1. NbPd2 (space group Immm), (111) top surface, current in that plane and perpendicular to [1-10], single crystal with fully diffuse surfaces: r2SCAN + a Boltzmann size-effect model (remark: not checked against measurements; its bulk resistivity comes from a calculation that missed its lab check) thin-film resistivity at 295 K and 5 nm thickness 35.7 μΩ-cm, thin-film resistivity at 295 K and 10 nm thickness 27.7 μΩ-cm, thin-film resistivity at 295 K and 20 nm thickness 23.6 μΩ-cm
2. CHNH2* → NH2* + CH* on N/Ti-terminated TiN(100): optB88-vdW//rev-vdW-DF2 (remark: the same calculation in rev-vdW-DF2 missed its lab check) barrier height from the adsorbed reactant to the transition state 0.90 eV
3. baddeleyite-type HfO2, substitutional P on the O site, on the O site with 3 Hf neighbours at a mean 2.08 Å, net spin 0 μB at charge +3 and 1 μB at charge +2, in a metastable form at charge +3: DFT-r2SCAN (remark: it has rearranged away from the named sites; one charge is never the lowest (negative U); such energies were too low in their lab check) vertical PL energy, conduction band electron captured by the defect at q = +3 0.93 eV, vertical photoionization energy for electron emission from charge state +2 4.26 eV
4. interstitial O in amorphous In-Ga-Zn oxide (In:Ga:Zn = 2:3:1), at a site where it rests at charge 0 as a peroxide ion, with O bonded to Ga at 1.91 Å, In at 2.13 Å, and O bonded to Zn at 2.05 Å, In at 2.25 Å, In at 2.62 Å, Fermi level at the conduction band minimum, against ½O2: DFT-r2SCAN (remark: a learned potential made the glass; not checked against measurements, and a related check on crystals missed; a single hole may be bound too weakly; one site in one model) formation energy of the defect in the -1 charge state 0.07 eV
5. NbZn16 (space group Cmcm, No. 63): r2SCAN+rVV10//rev-vdW-DF2 (remark: not checked against measurements) ΔfG at T = 200 °C within the harmonic approximation -0.045 eV atom⁻¹, ΔfG at T = 300 °C within the harmonic approximation -0.043 eV atom⁻¹, ΔfG at T = 400 °C within the harmonic approximation -0.041 eV atom⁻¹
6. InGaZnO4 in the amorphous phase, Zn atom (bonded to 4 O; 3.64 Å from the defect) at interstitial H (charge -1; as a hydroxyl; nearest metals In at 2.5 Å, Ga at 2.6 Å, Ga at 2.7 Å, In at 2.8 Å and Ga at 2.9 Å): LAK on r2SCAN geometries (remark: such values missed their lab check; a learned potential made the glass; metals trap two of the electrons, and in HSE06 such forms are almost never as stable as charge +1) ⁶⁷Zn quadrupolar coupling constant C_Q -22.6 MHz
7. hydroxylated monoclinic ZrO2(001), with 7.5 bridging OH per nm², reaction O-H* + HfCp(NMe2)3 → O-Hf(C5H5)(NMe2)2* + HNMe2 (first ligand exchange), 1.07 nm² cell: RPBE//r2SCAN+rVV10 (remark: r2SCAN+rVV10 missed its lab check on barriers; crowded by its periodic images; includes a rearrangement after desorption) largest energy rise from any state to any later state along the reaction coordinate, including product desorption 2.18 eV
8. bare Ru(0001), reaction Ru(dmbd)(CO)3 → C9H9O3Ru* + H* (by C-H scission; Ru(dmbd)(CO)3 = tricarbonyl(2,3-dimethylbutadiene)ruthenium) at a full inhibitor layer of acetic acid (bound by AcOH → C2H3O2* + ½ H2; 7.6 per nm²), less one molecule per cell,, 1.57 nm² cell, gas at 10 Pa: transition-state theory on rev-vdW-DF2//r2SCAN+rVV10 (remark: not checked against measurements; with estimated vibrations) Arrhenius activation energy referenced to the adsorbed state at 250 °C 2.11 eV, log10(k/s⁻¹) from the adsorbed state at 250 °C -8.6, log10 of the reactive uptake coefficient at 250 °C -24.5
9. gaseous AsHPh⁺, singlet, cation of: hydrido(phenyl)arsenic: ωB97X-D3(BJ) vibrational zero-point energy 2.715 eV
10. the gas-phase dissociative electron attachment e⁻ + MoFCl3 → MoFCl2 + Cl⁻: PBE0-D3(BJ)//ωB97X-D3(BJ) (remark: not checked against measurements) Eth (thermochemical, 0 K) -0.13 eV
11. rock-salt GaN co-doped with 25 at.% Zn and 25 at.% Si (cation basis), stress-free, one quasi-random Ga24Zn12Si12N48 cell: HSE06 on r2SCAN+rVV10 geometries (remark: the same calculation in r2SCAN+rVV10 missed its lab check) energy above the wurtzite phase 831.5 meV per formula unit
12. methyl-terminated amorphous SiO2 with residual OH (2.8 Si-CH3 and 1.4 OH per nm²), a model of SiOCH, reaction O-H* + Ru(dmpd)2 → O-Ru(dmpd)* + Hdmpd (Ru(dmpd)2 = bis(2,4-dimethylpentadienyl)ruthenium) at a full inhibitor layer of (dimethylamino)trimethylsilane (bound by SiMe3(NMe2) + H* → SiC3H9* + C2H7N; 0.7 per nm²), 1.45 nm² cell, gas at 10 Pa: transition-state theory on optB88-vdW//r2SCAN+rVV10 (remark: not checked against measurements; one patch of a glass that a learned potential made; the slab may have a lower form; with estimated vibrations) log10(r_net / s⁻¹) per site at 150 °C, competing reactions neglected -7.9, log10(r_net / s⁻¹) per site at 250 °C, competing reactions neglected -6.6, log10(r_net / s⁻¹) per site at 350 °C, competing reactions neglected -5.7
13. H-passivated Si(100)-2×1 with each dimer atom bonded to one H, pyridine adsorbed, 1.18 nm² cell, gas at 10 Pa: transition-state theory on HSE06-D3(BJ)//r2SCAN+rVV10 (remark: not checked against measurements) lg θeq for molecular adsorption at 250 °C, with no reactions considered -9.1
14. bare bixbyite-type Y2O3(111), reaction Y* + CH3OH(g) → Y(OCH3)* + H* (on O) at a top Y atom (originally bonded to 5 O), 1.94 nm² cell: RPBE//r2SCAN+rVV10 (remark: not checked against measurements; a state may be metastable) energy change on ligand uptake -0.02 eV
15. polar orthorhombic (Pca21) Hf0.5Zr0.5O2 with Gd on 6.25% of the cation sites and compensating vacancies on 1.56% of the O sites, (001) film at -1% biaxial strain, one quasi-random Hf15Zr15Gd2O63 cell: r2SCAN+rVV10 effective CN of Gd 6.4, mean interatomic distance from Gd to its bonded neighbors 2.286 Å, effective CN of Hf 6.7, mean interatomic distance from Hf to its bonded neighbors 2.124 Å, effective CN of Zr 6.6, mean interatomic distance from Zr to its bonded neighbors 2.134 Å
16. HfSiO4 (space group I41/amd), Si on Hf's site, charge -1, C1 symmetry: PBEsol at r2SCAN's lattice average distance between the defect Si atom and 3 neighboring O atoms 1.810 Å
17. an extra Co atom in amorphous CaMgSi2O6, charge 0, mean over cells: PBEsol on r2SCAN geometries (remark: not checked against measurements; a learned potential made the glass; an electronic state is unsure) barrier to diffuse 10 Å from its lowest-energy site 1.87 eV
18. gas-phase ion-pair formation e⁻ + AlBr3(NHMe2) → AlBr2(NHMe2)⁺ + Br⁻ + e⁻: ωB97M-V//ωB97X-D3(BJ) (remark: not checked against measurements) Eth (thermochemical, 0 K) 7.13 eV
19. otherwise uncovered Si(001)-2×1 surface, one C atom buried just below the reacting site, reaction PH2* → PH* + H* (decomposition of an adsorbed fragment; the group's H moves to a surface Si atom that is three or more bonds from its site, and its P atom bonds to a surface Si atom that is two bonds from its site) at the two atoms of one dimer (Si-PH2 and Si-H), 2.36 nm² cell: HSE06-D3(BJ)//r2SCAN+rVV10 (remark: not checked against measurements; the initial surface has a lower form) reaction energy (negative = exothermic) -1.46 eV, ΔEr (product at best site found) -1.52 eV
20. AsH3 adsorbed on β-Si3N4(0001) with 6.0 F and 6.0 NH per nm², coverage 0.67 per nm², intact: r2SCAN+rVV10 energy cost of deforming the surface to its adsorbed geometry 0.01 eV, molecular deformation energy on adsorption 0.00 eV, interaction energy of the strained adsorbate and surface in the distortion/interaction analysis -0.29 eV, adsorption energy contribution from nonlocal vdW correlation -0.16 eV, adsorption ΔZPE 0.03 eV, largest harmonic wavenumber of the adsorbed species 2216 1/cm
21. the gas-phase reaction Rh(Me-amd)(C2H4)2 + H2 → RhH(C2H4)2 + HMe-amd, Me-amd: N,N'-dimethylacetamidinato: PBE0-D3(BJ) (remark: not checked against measurements) enthalpy of reaction at 298 K 81.7 kJ/mol, entropy of reaction at 298 K and 1 bar 64 J/(mol K)
22. gaseous MnCl(CO)5, name: pentacarbonylchloromanganese: ωB97M-V//ωB97X-D3(BJ) Mn 3d contribution to the hole orbital after ionisation without geometry relaxation 70 %, Cl 3p contribution to the hole orbital after ionisation without geometry relaxation 15 %, O 2p contribution to the hole orbital after ionisation without geometry relaxation 9 %, C 2p contribution to the hole orbital after ionisation without geometry relaxation 6 %, RMS radius of the orbital vacated by vertical ionization 1.6 Å
23. gaseous Sc(OMe), name: methoxoscandium: PBE0-D3(BJ)//ωB97X-D3(BJ) (remark: not checked against measurements; not a one-electron transition, so may not be a spectrum's first strong band) vertical IP 5.97 eV
24. aqueous ligand substitution ([Zn(HO2)2(H2O)3] + HO2⁻ = [Zn(HO2)3(H2O)2]⁻ + H2O), ligand, in any protonation state: peroxide: r2SCAN-D4/SMD//B3LYP-D4 with 12 explicit outer waters (remark: the same calculation in ωB97M-V/SMD missed its lab check; the method's mean absolute error on like measurements is 1.9 log units) log K for binding at 25 °C -1.7